Calculated properties

| Compound | Space group | Theory | Result |
|---|---|---|---|
| CaCu2Al2 | I4/mmm | DFT (r2SCAN) | imaginary dielectric function ε_2 (interband only) at 3 eV 6.8; imaginary dielectric function ε_2 (interband only) at 5 eV 4.9 |
| tetragonal VNi9In2 | P4/mmm | DFT (r2SCAN) | imaginary dielectric function ε_2 (interband only) at 3 eV 12; imaginary dielectric function ε_2 (interband only) at 5 eV 6.3 |
| Hf2Zr3In | Pmc21 | DFT (r2SCAN) | imaginary dielectric function ε_2 (interband only) at 0.5 eV 59; imaginary dielectric function ε_2 (interband only) at 0.75 eV 51; imaginary dielectric function ε_2 (interband only) at 1 eV 48; imaginary dielectric function ε_2 (interband only) at 1.25 eV 39; imaginary dielectric function ε_2 (interband only) at 1.5 eV 35; imaginary dielectric function ε_2 (interband only) at 2 eV 24 |
| orthorhombic Sc6AuZn5 | Cmmm | DFT (r2SCAN) | imaginary dielectric function ε_2 (interband only) at 3 eV 11; imaginary dielectric function ε_2 (interband only) at 5 eV 7.0 |
| orthorhombic NiPt2Zn | Cmmm | DFT (r2SCAN) | imaginary dielectric function ε_2 (interband only) at 0.5 eV 58; imaginary dielectric function ε_2 (interband only) at 0.75 eV 47; imaginary dielectric function ε_2 (interband only) at 1 eV 38; imaginary dielectric function ε_2 (interband only) at 1.25 eV 30; imaginary dielectric function ε_2 (interband only) at 1.5 eV 26; imaginary dielectric function ε_2 (interband only) at 2 eV 20 |
| Ag5Zn5Ga2 | C2/m | DFT (r2SCAN) | imaginary dielectric function ε_2 (interband only) at 0.5 eV 92; imaginary dielectric function ε_2 (interband only) at 0.75 eV 70; imaginary dielectric function ε_2 (interband only) at 1 eV 58; imaginary dielectric function ε_2 (interband only) at 1.25 eV 45; imaginary dielectric function ε_2 (interband only) at 1.5 eV 32; imaginary dielectric function ε_2 (interband only) at 2 eV 18 |
| orthorhombic MgTaIr2 | Pmmm | DFT (r2SCAN) | imaginary dielectric function ε_2 (interband only) at 3 eV 17; imaginary dielectric function ε_2 (interband only) at 5 eV 14 |
| orthorhombic LaPd2 | Cmcm | DFT (r2SCAN) | imaginary dielectric function ε_2 (interband only) at 0.5 eV 44; imaginary dielectric function ε_2 (interband only) at 0.75 eV 37; imaginary dielectric function ε_2 (interband only) at 1 eV 24; imaginary dielectric function ε_2 (interband only) at 1.25 eV 18; imaginary dielectric function ε_2 (interband only) at 1.5 eV 18; imaginary dielectric function ε_2 (interband only) at 2 eV 15 |
| MgNiPdZn | I-4m2 | DFT (r2SCAN) | imaginary dielectric function ε_2 (interband only) at 0.5 eV 34; imaginary dielectric function ε_2 (interband only) at 0.75 eV 23; imaginary dielectric function ε_2 (interband only) at 1 eV 22; imaginary dielectric function ε_2 (interband only) at 1.25 eV 21; imaginary dielectric function ε_2 (interband only) at 1.5 eV 19; imaginary dielectric function ε_2 (interband only) at 2 eV 14 |
| orthorhombic InSn2Se3 | Immm | r2SCAN+rVV10 | imaginary dielectric function ε_2 (interband only) at 0.5 eV 3.7; imaginary dielectric function ε_2 (interband only) at 0.75 eV 39; imaginary dielectric function ε_2 (interband only) at 1 eV 26; imaginary dielectric function ε_2 (interband only) at 1.25 eV 12; imaginary dielectric function ε_2 (interband only) at 1.5 eV 16; imaginary dielectric function ε_2 (interband only) at 2 eV 28 |
| tetragonal Sr2SnBiN | P4/mmm | r2SCAN+rVV10 | imaginary dielectric function ε_2 (interband only) at 0.5 eV 30; imaginary dielectric function ε_2 (interband only) at 0.75 eV 35; imaginary dielectric function ε_2 (interband only) at 1 eV 29; imaginary dielectric function ε_2 (interband only) at 1.25 eV 22; imaginary dielectric function ε_2 (interband only) at 1.5 eV 17; imaginary dielectric function ε_2 (interband only) at 2 eV 13 |
| tetragonal Rh2PdZn9 | P4/mmm | DFT (r2SCAN) | imaginary dielectric function ε_2 (interband only) at 3 eV 9.0; imaginary dielectric function ε_2 (interband only) at 5 eV 7.9 |
| orthorhombic Pd4Se | Fdd2 | DFT (r2SCAN) | imaginary dielectric function ε_2 (interband only) at 0.5 eV 87; imaginary dielectric function ε_2 (interband only) at 0.75 eV 68; imaginary dielectric function ε_2 (interband only) at 1 eV 47; imaginary dielectric function ε_2 (interband only) at 1.25 eV 36; imaginary dielectric function ε_2 (interband only) at 1.5 eV 30; imaginary dielectric function ε_2 (interband only) at 2 eV 19 |
| Ca2Ir2Zn3Al | Cm | DFT (r2SCAN) | imaginary dielectric function ε_2 (interband only) at 0.5 eV 63; imaginary dielectric function ε_2 (interband only) at 0.75 eV 47; imaginary dielectric function ε_2 (interband only) at 1 eV 32; imaginary dielectric function ε_2 (interband only) at 1.25 eV 25; imaginary dielectric function ε_2 (interband only) at 1.5 eV 23; imaginary dielectric function ε_2 (interband only) at 2 eV 23 |
| cubic ScRu3C | Pm-3m | DFT (r2SCAN) | imaginary dielectric function ε_2 (interband only) at 0.5 eV 57; imaginary dielectric function ε_2 (interband only) at 0.75 eV 22; imaginary dielectric function ε_2 (interband only) at 1 eV 18; imaginary dielectric function ε_2 (interband only) at 1.25 eV 12; imaginary dielectric function ε_2 (interband only) at 1.5 eV 12; imaginary dielectric function ε_2 (interband only) at 2 eV 14 |
| tetragonal Pt5GaBi | P4/mmm | DFT (r2SCAN) | imaginary dielectric function ε_2 (interband only) at 0.5 eV 61; imaginary dielectric function ε_2 (interband only) at 0.75 eV 63; imaginary dielectric function ε_2 (interband only) at 1 eV 54; imaginary dielectric function ε_2 (interband only) at 1.25 eV 66; imaginary dielectric function ε_2 (interband only) at 1.5 eV 48; imaginary dielectric function ε_2 (interband only) at 2 eV 32 |